Relaxed structures from a DFT study of S on C's site in C (Fd-3m)

They can include metastable forms and reference structures, such as a clean host or a free molecule. Learned potentials proposed many of the starting structures, and made any amorphous part.

A periodic cell (C215S, charge -1, net moment 1 μB), relaxed in HSE06:
216
Lattice="0 0 10.6793 0 -10.6793 0 10.6793 0 0" pbc="T T T"
C 1.995 -4.849 0.214
C 0.445 -10.235 0.442
C 4.003 -10.236 0.447
C 7.561 -10.236 0.447
C 9.338 -8.46 0.44
C 2.225 -8.448 0.444
C 0.416 -6.675 0.418
C 4.057 -6.717 0.392
C 7.566 -6.676 0.448
C 9.333 -4.893 0.434
C 0.405 -3.093 0.422
C 7.564 -3.111 0.448
C 2.223 -1.344 0.442
C 9.336 -1.327 0.442
C 5.79 -8.456 0.452
C 5.791 -4.899 0.468
C 3.981 -3.155 0.469
C 5.78 -1.341 0.451
C 3.115 -9.34 1.334
C 6.678 -9.347 1.337
C 10.232 -9.347 1.332
C 1.327 -7.563 1.328
C 4.903 -7.563 1.34
C 8.455 -7.568 1.334
C 6.686 -5.787 1.348
C 10.224 -5.787 1.321
S 3.115 -5.487 1.334
C 1.281 -4 1.273
C 8.455 -4.003 1.334
C 3.115 -2.243 1.334
C 6.688 -2.214 1.345
C 10.221 -2.214 1.324
C 1.337 -0.449 1.331
C 4.893 -0.449 1.338
C 8.455 -0.439 1.334
C 4.95 -4 1.395
C 2.227 -10.236 2.222
C 5.786 -10.235 2.227
C 9.348 -10.236 2.222
C 0.44 -8.456 2.217
C 7.572 -8.46 2.228
C 4.005 -8.448 2.224
C 9.344 -6.676 2.221
C 0.439 -4.899 2.201
C 7.576 -4.893 2.234
C 2.25 -3.155 2.2
C 5.825 -3.093 2.247
C 9.346 -3.111 2.221
C 0.45 -1.341 2.217
C 4.008 -1.344 2.227
C 7.574 -1.327 2.227
C 2.173 -6.717 2.276
C 5.814 -6.675 2.251
C 4.236 -4.849 2.455
C 1.339 -9.343 3.111
C 4.897 -9.342 3.116
C 8.461 -9.347 3.115
C 3.121 -7.563 3.123
C 6.692 -7.571 3.123
C 10.235 -7.564 3.112
C 1.33 -5.783 3.12
C 8.463 -5.786 3.118
C 6.707 -3.999 3.141
C 10.239 -4.007 3.105
C 1.347 -2.242 3.102
C 4.91 -2.218 3.13
C 8.463 -2.22 3.116
C 3.119 -0.449 3.113
C 6.68 -0.441 3.118
C 10.242 -0.447 3.11
C 5.003 -5.787 3.222
C 3.176 -4 3.169
C 0.451 -10.235 3.999
C 4.008 -10.235 4.005
C 7.57 -10.234 4.006
C 2.233 -8.456 4.01
C 5.791 -8.456 4.01
C 9.35 -8.456 4.003
C 0.438 -6.671 4.011
C 4.031 -6.675 4.034
C 7.58 -6.676 4.016
C 2.248 -4.899 4.01
C 9.351 -4.894 4.003
C 0.455 -3.12 3.995
C 4.028 -3.093 4.045
C 7.583 -3.109 4.015
C 2.232 -1.341 3.999
C 5.793 -1.329 4.012
C 9.353 -1.334 4.002
C 5.856 -4.898 4.075
C 3.118 -9.347 4.897
C 6.679 -9.346 4.898
C 10.239 -9.346 4.89
C 1.337 -7.564 4.894
C 4.904 -7.571 4.911
C 8.462 -7.568 4.897
C 3.128 -5.787 4.905
C 6.715 -5.783 4.934
C 10.233 -5.785 4.895
C 1.345 -4.007 4.89
C 4.922 -3.999 4.926
C 8.466 -4.002 4.9
C 3.126 -2.214 4.908
C 6.683 -2.221 4.902
C 10.241 -2.226 4.888
C 1.34 -0.447 4.887
C 4.899 -0.441 4.899
C 8.459 -0.445 4.894
C 2.227 -10.236 5.781
C 5.787 -10.234 5.789
C 9.347 -10.234 5.782
C 0.447 -8.456 5.779
C 4.009 -8.46 5.791
C 7.567 -8.455 5.787
C 2.228 -6.676 5.785
C 5.797 -6.676 5.8
C 9.345 -6.675 5.784
C 0.446 -4.894 5.778
C 4.015 -4.893 5.796
C 7.583 -4.895 5.802
C 2.229 -3.111 5.783
C 5.796 -3.109 5.802
C 9.349 -3.112 5.78
C 0.448 -1.334 5.776
C 4.007 -1.327 5.793
C 7.568 -1.332 5.787
C 1.335 -9.347 6.668
C 4.896 -9.347 6.68
C 8.455 -9.346 6.674
C 3.115 -7.568 6.674
C 6.677 -7.568 6.681
C 10.232 -7.568 6.667
C 1.332 -5.786 6.666
C 4.899 -5.786 6.682
C 8.455 -5.784 6.674
C 3.115 -4.003 6.674
C 6.681 -4.002 6.685
C 10.229 -4.002 6.663
C 1.333 -2.22 6.666
C 4.897 -2.22 6.682
C 8.455 -2.223 6.674
C 3.115 -0.439 6.674
C 6.675 -0.445 6.679
C 10.235 -0.445 6.669
C 0.434 -6.676 7.549
C 9.326 -4.895 7.546
C 0.434 -3.109 7.546
C 0.443 -10.234 7.559
C 4.003 -10.236 7.568
C 7.563 -10.234 7.566
C 2.221 -8.46 7.557
C 5.784 -8.456 7.569
C 9.342 -8.455 7.561
C 4.002 -6.676 7.563
C 7.565 -6.675 7.564
C 2.215 -4.893 7.552
C 5.784 -4.894 7.571
C 4.001 -3.111 7.565
C 7.561 -3.112 7.568
C 2.223 -1.327 7.555
C 5.783 -1.334 7.572
C 9.341 -1.332 7.561
C 10.231 -9.346 8.45
C 1.326 -7.571 8.437
C 3.102 -5.787 8.443
C 10.195 -5.783 8.414
C 1.308 -3.999 8.422
C 8.444 -4.002 8.448
C 3.104 -2.214 8.44
C 10.227 -2.221 8.446
C 1.331 -0.441 8.449
C 3.112 -9.347 8.451
C 6.671 -9.346 8.458
C 4.893 -7.564 8.455
C 8.447 -7.568 8.452
C 6.676 -5.785 8.453
C 4.885 -4.007 8.458
C 6.668 -2.226 8.46
C 4.891 -0.447 8.461
C 8.45 -0.445 8.454
C 2.223 -10.235 9.343
C 5.78 -10.235 9.349
C 9.34 -10.234 9.342
C 0.439 -8.456 9.338
C 3.997 -8.456 9.338
C 7.56 -8.456 9.345
C 2.199 -6.675 9.315
C 5.792 -6.671 9.337
C 9.329 -6.676 9.332
C 0.374 -4.898 9.273
C 3.982 -4.899 9.338
C 7.558 -4.894 9.345
C 2.202 -3.093 9.303
C 9.327 -3.109 9.333
C 0.438 -1.329 9.336
C 3.998 -1.341 9.349
C 7.557 -1.334 9.346
C 5.776 -3.12 9.353
C 1.228 -5.787 10.126
C 1.333 -9.342 10.232
C 4.891 -9.343 10.238
C 8.449 -9.347 10.233
C 3.109 -7.563 10.225
C 6.674 -7.564 10.236
C 10.218 -7.571 10.225
C 4.901 -5.783 10.228
C 8.447 -5.786 10.23
C 3.054 -4 10.179
C 6.671 -4.007 10.243
C 10.203 -3.999 10.207
C 1.32 -2.218 10.219
C 4.883 -2.242 10.246
C 8.446 -2.22 10.232
C 3.111 -0.449 10.235
C 6.668 -0.447 10.238
C 10.23 -0.441 10.23

A periodic cell (C215S), relaxed in HSE06:
216
Lattice="0 0 10.6793 0 -10.6793 0 10.6793 0 0" pbc="T T T"
C 0.432 -10.251 0.442
C 4.003 -10.237 0.443
C 7.566 -10.236 0.444
C 2.196 -8.49 0.444
C 5.798 -8.468 0.45
C 9.329 -8.467 0.442
C 0.41 -6.703 0.444
C 4.064 -6.734 0.44
C 7.567 -6.673 0.443
C 5.82 -4.866 0.444
C 9.342 -4.897 0.443
C 2.166 -4.835 0.44
C 0.432 -3.102 0.45
C 4.034 -3.08 0.444
C 7.581 -3.102 0.442
C 2.227 -1.332 0.443
C 5.797 -1.319 0.442
C 9.343 -1.334 0.444
C 3.103 -9.36 1.333
C 10.194 -9.385 1.334
C 6.68 -9.35 1.335
C 1.221 -7.679 1.324
C 4.917 -7.587 1.346
C 8.447 -7.569 1.333
C 6.69 -5.773 1.333
C 10.219 -5.796 1.333
C 1.313 -3.983 1.346
C 8.462 -4 1.333
C 5.009 -3.891 1.324
C 3.127 -2.209 1.333
C 6.715 -2.185 1.334
C 10.229 -2.22 1.335
C 1.33 -0.452 1.333
C 4.9 -0.438 1.333
C 8.455 -0.445 1.335
S 3.115 -5.785 1.549
C 9.326 -10.253 2.224
C 2.215 -10.247 2.226
C 5.786 -10.231 2.226
C 0.372 -8.527 2.22
C 3.99 -8.471 2.223
C 7.561 -8.456 2.226
C 2.004 -6.896 2.238
C 5.802 -6.659 2.223
C 9.332 -6.684 2.226
C 0.428 -4.91 2.223
C 7.577 -4.885 2.226
C 4.226 -4.674 2.238
C 2.24 -3.098 2.223
C 9.348 -3.114 2.226
C 5.858 -3.042 2.22
C 0.444 -1.338 2.226
C 4.015 -1.323 2.226
C 7.583 -1.317 2.224
C 1.309 -9.375 3.117
C 8.445 -9.351 3.117
C 4.889 -9.346 3.115
C 3.062 -7.616 3.111
C 6.676 -7.559 3.115
C 10.205 -7.591 3.117
C 1.284 -5.838 3.111
C 8.455 -5.785 3.117
C 4.946 -5.732 3.111
C 3.168 -3.953 3.111
C 6.705 -3.979 3.117
C 10.233 -4.01 3.115
C 1.341 -2.224 3.115
C 4.921 -2.195 3.117
C 8.464 -2.219 3.117
C 10.228 -0.454 3.117
C 3.115 -0.445 3.117
C 6.681 -0.436 3.117
C 0.435 -10.25 4.01
C 4.002 -10.235 4.009
C 7.561 -10.231 4.007
C 2.204 -8.488 4.015
C 9.329 -8.465 4.01
C 5.778 -8.448 4
C 0.412 -6.695 4.015
C 3.983 -6.653 3.959
C 7.565 -6.672 4.009
C 2.247 -4.917 3.959
C 5.818 -4.874 4.015
C 9.344 -4.897 4.009
C 0.452 -3.121 4
C 4.026 -3.082 4.015
C 7.581 -3.105 4.01
C 2.228 -1.335 4.009
C 5.795 -1.319 4.01
C 9.348 -1.338 4.007
C 3.106 -9.355 4.901
C 10.228 -9.352 4.898
C 6.67 -9.339 4.895
C 1.323 -7.577 4.896
C 4.884 -7.554 4.874
C 8.448 -7.567 4.899
C 3.115 -5.785 4.871
C 6.685 -5.776 4.901
C 10.224 -5.794 4.901
C 1.346 -4.016 4.874
C 4.907 -3.993 4.896
C 8.461 -4.003 4.899
C 3.124 -2.215 4.901
C 6.682 -2.218 4.898
C 10.24 -2.23 4.895
C 1.333 -0.452 4.899
C 4.897 -0.439 4.899
C 8.455 -0.445 4.896
C 2.222 -10.241 5.791
C 5.783 -10.228 5.786
C 9.342 -10.238 5.787
C 0.439 -8.461 5.789
C 7.558 -8.453 5.786
C 3.998 -8.448 5.776
C 2.223 -6.677 5.774
C 5.779 -6.668 5.776
C 9.338 -6.677 5.791
C 0.451 -4.902 5.776
C 4.007 -4.893 5.774
C 7.571 -4.892 5.791
C 2.232 -3.121 5.776
C 5.791 -3.109 5.789
C 9.351 -3.117 5.786
C 0.447 -1.342 5.786
C 4.008 -1.329 5.791
C 7.568 -1.332 5.787
C 1.332 -9.348 6.678
C 4.891 -9.337 6.671
C 8.451 -9.345 6.674
C 3.112 -7.562 6.67
C 6.667 -7.561 6.671
C 10.231 -7.568 6.678
C 1.338 -5.788 6.67
C 4.892 -5.782 6.67
C 8.455 -5.785 6.679
C 3.118 -4.008 6.67
C 6.678 -4.002 6.678
C 10.242 -4.009 6.671
C 1.339 -2.233 6.671
C 4.898 -2.222 6.678
C 8.459 -2.225 6.674
C 3.115 -0.445 6.679
C 6.675 -0.441 6.674
C 10.234 -0.449 6.674
C 0.443 -10.239 7.564
C 4.003 -10.23 7.563
C 7.563 -10.233 7.564
C 2.223 -8.453 7.565
C 9.34 -8.457 7.564
C 5.78 -8.449 7.564
C 0.446 -6.677 7.565
C 4.002 -6.672 7.565
C 7.56 -6.673 7.563
C 2.228 -4.898 7.565
C 5.784 -4.893 7.565
C 9.35 -4.896 7.563
C 0.45 -3.12 7.564
C 4.007 -3.116 7.565
C 7.569 -3.113 7.564
C 2.227 -1.34 7.563
C 5.787 -1.331 7.564
C 9.346 -1.337 7.564
C 3.112 -9.345 8.454
C 6.671 -9.341 8.452
C 10.23 -9.349 8.452
C 1.334 -7.566 8.46
C 4.891 -7.56 8.458
C 8.448 -7.566 8.45
C 3.115 -5.785 8.463
C 6.675 -5.782 8.454
C 10.234 -5.788 8.454
C 1.339 -4.009 8.458
C 4.896 -4.003 8.46
C 8.461 -4.004 8.45
C 3.118 -2.225 8.454
C 6.679 -2.221 8.452
C 10.238 -2.229 8.452
C 1.334 -0.452 8.45
C 4.896 -0.439 8.45
C 8.455 -0.445 8.452
C 2.221 -10.242 9.338
C 5.785 -10.231 9.341
C 9.342 -10.237 9.342
C 0.438 -8.462 9.342
C 4.001 -8.459 9.348
C 7.561 -8.455 9.341
C 5.789 -6.671 9.348
C 9.337 -6.679 9.338
C 0.441 -4.899 9.348
C 7.572 -4.891 9.338
C 2.229 -3.111 9.348
C 5.792 -3.108 9.342
C 9.348 -3.115 9.341
C 0.445 -1.339 9.341
C 4.009 -1.328 9.338
C 7.567 -1.332 9.342
C 2.226 -6.674 9.359
C 4.004 -4.895 9.359
C 1.325 -9.364 10.225
C 4.895 -9.346 10.236
C 8.448 -9.348 10.23
C 3.105 -7.577 10.247
C 6.676 -7.565 10.236
C 10.215 -7.575 10.225
C 1.322 -5.794 10.247
C 4.908 -5.775 10.247
C 8.455 -5.785 10.229
C 3.125 -3.992 10.247
C 6.694 -3.994 10.225
C 10.233 -4.005 10.236
C 1.335 -2.223 10.236
C 4.905 -2.206 10.225
C 8.462 -2.222 10.23
C 10.231 -0.452 10.23
C 3.115 -0.445 10.229
C 6.678 -0.438 10.23

A periodic cell (C215S, charge +1, net moment 1 μB), relaxed in HSE06:
216
Lattice="0 0 10.6793 0 -10.6793 0 10.6793 0 0" pbc="T T T"
C 4.103 -6.772 0.313
C 0.442 -10.238 0.444
C 4.006 -10.239 0.442
C 7.57 -10.24 0.444
C 2.222 -8.467 0.442
C 5.809 -8.479 0.436
C 9.341 -8.459 0.444
C 0.432 -6.677 0.445
C 7.569 -6.676 0.442
C 5.797 -4.892 0.442
C 9.342 -4.894 0.444
C 2.155 -4.825 0.375
C 0.434 -3.103 0.445
C 4.007 -3.102 0.445
C 7.569 -3.112 0.444
C 2.224 -1.332 0.444
C 5.789 -1.332 0.444
C 9.343 -1.334 0.445
C 3.113 -9.352 1.332
C 6.685 -9.355 1.332
C 10.223 -9.356 1.335
C 1.291 -7.598 1.335
C 4.927 -7.597 1.317
C 8.454 -7.567 1.334
C 6.683 -5.783 1.332
C 10.227 -5.785 1.335
C 1.318 -3.987 1.336
C 4.928 -3.961 1.335
C 8.456 -4.003 1.335
C 3.116 -2.217 1.335
C 6.687 -2.213 1.335
C 10.229 -2.22 1.335
C 1.333 -0.446 1.335
C 4.897 -0.444 1.334
C 8.456 -0.447 1.335
S 3.203 -5.873 1.423
C 2.222 -10.239 2.226
C 5.787 -10.235 2.224
C 9.339 -10.24 2.225
C 0.421 -8.479 2.229
C 3.999 -8.461 2.219
C 7.566 -8.457 2.224
C 5.792 -6.669 2.219
C 9.34 -6.677 2.227
C 0.432 -4.895 2.227
C 7.569 -4.892 2.226
C 2.225 -3.102 2.227
C 5.809 -3.091 2.229
C 9.343 -3.112 2.226
C 0.442 -1.333 2.226
C 4.007 -1.33 2.227
C 7.57 -1.33 2.225
C 2.094 -6.772 2.322
C 4.103 -4.763 2.322
C 1.328 -9.356 3.12
C 4.894 -9.345 3.114
C 8.452 -9.346 3.116
C 3.097 -7.597 3.146
C 6.675 -7.564 3.114
C 10.222 -7.571 3.12
C 1.291 -5.786 3.148
C 4.927 -5.767 3.146
C 8.454 -5.784 3.117
C 3.116 -3.961 3.148
C 6.686 -3.998 3.12
C 10.229 -4.002 3.118
C 1.332 -2.22 3.118
C 4.901 -2.213 3.12
C 8.456 -2.222 3.117
C 3.115 -0.444 3.117
C 6.677 -0.443 3.116
C 10.231 -0.447 3.117
C 0.44 -10.24 4.008
C 4.004 -10.235 4.007
C 7.564 -10.234 4.005
C 2.217 -8.479 4.029
C 5.783 -8.453 4.002
C 9.339 -8.458 4.008
C 0.421 -6.679 4.029
C 3.999 -6.669 4.011
C 7.565 -6.674 4.007
C 2.222 -4.892 4.017
C 5.809 -4.887 4.029
C 9.341 -4.894 4.008
C 0.443 -3.113 4.006
C 4.01 -3.091 4.029
C 7.57 -3.11 4.008
C 2.224 -1.332 4.008
C 5.789 -1.329 4.008
C 9.344 -1.335 4.006
C 3.113 -9.355 4.905
C 6.674 -9.344 4.894
C 10.231 -9.347 4.897
C 1.328 -7.57 4.906
C 4.894 -7.564 4.895
C 8.452 -7.566 4.896
C 3.113 -5.783 4.902
C 6.685 -5.782 4.905
C 10.223 -5.786 4.906
C 1.332 -4.001 4.9
C 4.901 -3.998 4.906
C 8.456 -4.003 4.898
C 3.116 -2.213 4.906
C 6.677 -2.222 4.897
C 10.234 -2.224 4.896
C 1.333 -0.447 4.898
C 4.896 -0.443 4.896
C 8.454 -0.445 4.896
C 2.224 -10.24 5.79
C 5.786 -10.234 5.783
C 9.343 -10.236 5.786
C 0.44 -8.459 5.79
C 4.004 -8.457 5.785
C 7.564 -8.455 5.783
C 2.222 -6.676 5.788
C 5.787 -6.674 5.785
C 9.339 -6.676 5.79
C 0.442 -4.895 5.788
C 4.006 -4.892 5.788
C 7.57 -4.894 5.79
C 2.225 -3.112 5.788
C 5.789 -3.11 5.79
C 9.345 -3.114 5.786
C 0.444 -1.336 5.786
C 4.006 -1.33 5.79
C 7.566 -1.334 5.786
C 1.333 -9.348 6.676
C 4.896 -9.346 6.672
C 8.454 -9.346 6.674
C 3.115 -7.567 6.673
C 6.677 -7.566 6.672
C 10.231 -7.567 6.676
C 1.333 -5.785 6.675
C 4.897 -5.784 6.673
C 8.456 -5.785 6.676
C 3.115 -4.003 6.675
C 6.678 -4.003 6.676
C 10.234 -4.004 6.676
C 1.334 -2.224 6.676
C 4.897 -2.222 6.676
C 8.455 -2.224 6.675
C 3.115 -0.447 6.676
C 6.676 -0.445 6.674
C 10.234 -0.446 6.675
C 0.444 -10.236 7.565
C 4.006 -10.24 7.559
C 7.566 -10.236 7.563
C 2.224 -8.459 7.561
C 5.789 -8.458 7.558
C 9.344 -8.457 7.564
C 0.442 -6.676 7.562
C 4.007 -6.677 7.559
C 7.57 -6.676 7.559
C 2.224 -4.894 7.561
C 5.789 -4.894 7.561
C 9.343 -4.895 7.563
C 0.444 -3.114 7.564
C 4.006 -3.112 7.562
C 7.566 -3.114 7.565
C 2.225 -1.334 7.563
C 5.787 -1.335 7.564
C 9.345 -1.335 7.564
C 3.116 -9.356 8.443
C 1.332 -7.568 8.449
C 4.901 -7.571 8.442
C 3.116 -5.785 8.446
C 6.687 -5.786 8.443
C 10.229 -5.786 8.449
C 1.334 -4.003 8.45
C 4.898 -4.002 8.449
C 3.116 -2.22 8.449
C 6.677 -9.347 8.451
C 10.234 -9.347 8.453
C 8.456 -7.567 8.451
C 8.456 -4.004 8.453
C 6.677 -2.224 8.453
C 10.234 -2.225 8.454
C 1.334 -0.447 8.453
C 4.897 -0.447 8.451
C 8.455 -0.446 8.453
C 2.225 -10.238 9.341
C 5.789 -10.24 9.339
C 9.345 -10.236 9.343
C 0.444 -8.456 9.342
C 4.01 -8.479 9.32
C 7.57 -8.459 9.339
C 2.225 -6.677 9.331
C 5.809 -6.679 9.32
C 9.343 -6.676 9.341
C 0.434 -4.895 9.333
C 4.007 -4.895 9.331
C 7.569 -4.895 9.341
C 2.225 -3.103 9.333
C 5.787 -3.113 9.342
C 9.344 -3.114 9.343
C 0.444 -1.334 9.343
C 4.006 -1.333 9.341
C 7.566 -1.336 9.343
C 4.901 -9.356 10.227
C 1.332 -9.35 10.231
C 8.456 -9.348 10.232
C 3.116 -7.598 10.19
C 6.686 -7.57 10.227
C 10.229 -7.568 10.231
C 1.318 -5.786 10.217
C 4.928 -5.786 10.19
C 8.456 -5.785 10.232
C 3.117 -3.987 10.217
C 6.68 -4.001 10.231
C 10.23 -4.003 10.233
C 1.334 -2.221 10.233
C 4.898 -2.22 10.231
C 8.456 -2.224 10.233
C 3.115 -0.446 10.232
C 6.678 -0.447 10.232
C 10.234 -0.447 10.233

A periodic cell (C215S, charge +2), relaxed in HSE06:
216
Lattice="0 0 10.6793 0 -10.6793 0 10.6793 0 0" pbc="T T T"
C 0.442 -10.238 0.444
C 4.007 -10.239 0.443
C 7.568 -10.238 0.443
C 2.223 -8.47 0.443
C 5.803 -8.473 0.439
C 9.342 -8.458 0.444
C 4.095 -6.765 0.355
C 0.43 -6.677 0.443
C 7.569 -6.677 0.443
C 5.8 -4.893 0.443
C 9.34 -4.893 0.443
C 2.135 -4.805 0.355
C 0.427 -3.097 0.439
C 4.007 -3.1 0.443
C 7.568 -3.112 0.444
C 2.223 -1.331 0.443
C 5.788 -1.332 0.444
C 9.341 -1.332 0.443
C 3.115 -9.354 1.335
C 6.683 -9.353 1.335
C 10.226 -9.353 1.334
C 1.303 -7.597 1.329
C 4.927 -7.597 1.34
C 8.455 -7.567 1.335
S 3.115 -5.785 1.335
C 6.684 -5.785 1.335
C 10.225 -5.785 1.335
C 1.303 -3.973 1.34
C 4.927 -3.973 1.329
C 8.455 -4.002 1.335
C 3.115 -2.216 1.335
C 6.683 -2.217 1.334
C 10.226 -2.217 1.335
C 1.333 -0.445 1.335
C 4.897 -0.445 1.335
C 8.455 -0.445 1.335
C 2.223 -10.239 2.227
C 5.788 -10.238 2.225
C 9.341 -10.238 2.226
C 0.427 -8.473 2.23
C 4.007 -8.47 2.226
C 7.568 -8.458 2.225
C 5.8 -6.677 2.226
C 9.34 -6.677 2.227
C 0.43 -4.893 2.226
C 7.569 -4.893 2.227
C 2.223 -3.1 2.226
C 5.803 -3.097 2.23
C 9.342 -3.112 2.225
C 0.442 -1.332 2.225
C 4.007 -1.331 2.227
C 7.568 -1.332 2.226
C 2.135 -6.765 2.314
C 4.095 -4.805 2.314
C 1.331 -9.354 3.119
C 4.899 -9.351 3.119
C 8.454 -9.347 3.116
C 3.121 -7.597 3.146
C 6.681 -7.569 3.119
C 10.225 -7.569 3.119
C 1.303 -5.779 3.146
C 4.927 -5.791 3.146
C 8.455 -5.785 3.117
C 3.109 -3.973 3.146
C 6.684 -4.001 3.119
C 10.228 -4.001 3.119
C 1.331 -2.219 3.119
C 4.899 -2.216 3.119
C 8.455 -2.222 3.116
C 3.115 -0.445 3.117
C 6.677 -0.445 3.116
C 10.232 -0.446 3.116
C 0.442 -10.238 4.008
C 4.006 -10.238 4.008
C 7.565 -10.235 4.006
C 2.219 -8.473 4.023
C 5.787 -8.457 4.007
C 9.341 -8.458 4.008
C 0.427 -6.68 4.023
C 4.007 -6.677 4.02
C 7.568 -6.675 4.008
C 2.223 -4.893 4.02
C 5.803 -4.889 4.023
C 9.342 -4.894 4.008
C 0.443 -3.113 4.007
C 4.011 -3.097 4.023
C 7.568 -3.111 4.008
C 2.224 -1.332 4.008
C 5.788 -1.331 4.008
C 9.344 -1.334 4.006
C 3.116 -9.353 4.903
C 6.676 -9.346 4.896
C 10.233 -9.347 4.896
C 1.331 -7.569 4.904
C 4.899 -7.569 4.901
C 8.454 -7.567 4.897
C 3.115 -5.785 4.904
C 6.683 -5.786 4.903
C 10.226 -5.784 4.903
C 1.331 -4.001 4.901
C 4.899 -4.001 4.904
C 8.455 -4.003 4.897
C 3.114 -2.217 4.903
C 6.677 -2.223 4.896
C 10.233 -2.223 4.896
C 1.333 -0.446 4.897
C 4.897 -0.445 4.897
C 8.455 -0.445 4.896
C 2.224 -10.238 5.788
C 5.786 -10.235 5.785
C 9.344 -10.235 5.785
C 0.442 -8.458 5.788
C 4.006 -8.458 5.787
C 7.565 -8.456 5.785
C 2.223 -6.677 5.789
C 5.788 -6.675 5.787
C 9.341 -6.676 5.788
C 0.442 -4.894 5.787
C 4.007 -4.893 5.789
C 7.568 -4.894 5.788
C 2.224 -3.112 5.787
C 5.788 -3.111 5.788
C 9.344 -3.113 5.785
C 0.444 -1.334 5.785
C 4.006 -1.332 5.788
C 7.566 -1.334 5.785
C 1.333 -9.347 6.675
C 4.897 -9.347 6.674
C 8.455 -9.346 6.674
C 3.115 -7.567 6.674
C 6.677 -7.567 6.674
C 10.232 -7.567 6.675
C 1.333 -5.785 6.674
C 4.897 -5.785 6.674
C 8.455 -5.785 6.674
C 3.115 -4.002 6.674
C 6.677 -4.003 6.675
C 10.232 -4.003 6.674
C 1.333 -2.222 6.674
C 4.897 -2.222 6.675
C 8.455 -2.224 6.674
C 3.115 -0.445 6.674
C 6.676 -0.445 6.674
C 10.233 -0.445 6.674
C 0.444 -10.235 7.564
C 4.006 -10.238 7.561
C 7.566 -10.235 7.563
C 2.224 -8.458 7.561
C 5.788 -8.458 7.56
C 9.344 -8.456 7.564
C 0.442 -6.675 7.561
C 4.007 -6.677 7.56
C 7.568 -6.676 7.561
C 2.223 -4.893 7.56
C 5.788 -4.894 7.561
C 9.341 -4.894 7.561
C 0.442 -3.111 7.56
C 4.006 -3.112 7.561
C 7.565 -3.113 7.564
C 2.224 -1.332 7.561
C 5.786 -1.334 7.564
C 9.344 -1.334 7.563
C 3.114 -9.353 8.446
C 1.331 -7.569 8.448
C 4.899 -7.569 8.445
C 3.115 -5.785 8.445
C 6.683 -5.784 8.446
C 10.226 -5.786 8.446
C 1.331 -4.001 8.445
C 4.899 -4.001 8.448
C 3.116 -2.217 8.446
C 6.677 -9.347 8.452
C 10.233 -9.346 8.452
C 8.455 -7.567 8.452
C 8.454 -4.003 8.452
C 6.676 -2.223 8.452
C 10.233 -2.223 8.452
C 1.333 -0.445 8.452
C 4.897 -0.446 8.452
C 8.455 -0.445 8.453
C 2.224 -10.238 9.341
C 5.788 -10.238 9.341
C 9.344 -10.235 9.343
C 0.443 -8.457 9.342
C 4.011 -8.473 9.326
C 7.568 -8.458 9.341
C 2.223 -6.677 9.329
C 5.803 -6.68 9.326
C 9.342 -6.675 9.341
C 0.427 -4.889 9.326
C 4.007 -4.893 9.329
C 7.568 -4.894 9.341
C 2.219 -3.097 9.326
C 5.787 -3.113 9.342
C 9.341 -3.111 9.341
C 0.442 -1.331 9.341
C 4.006 -1.332 9.341
C 7.565 -1.334 9.343
C 1.331 -9.351 10.23
C 4.899 -9.354 10.23
C 8.455 -9.347 10.232
C 3.109 -7.597 10.202
C 6.684 -7.569 10.23
C 10.228 -7.569 10.23
C 1.303 -5.791 10.202
C 4.927 -5.779 10.202
C 8.455 -5.785 10.232
C 3.121 -3.973 10.202
C 6.681 -4 10.23
C 10.225 -4.001 10.23
C 1.331 -2.216 10.23
C 4.899 -2.219 10.23
C 8.454 -2.222 10.232
C 3.115 -0.445 10.232
C 6.677 -0.446 10.232
C 10.232 -0.445 10.232
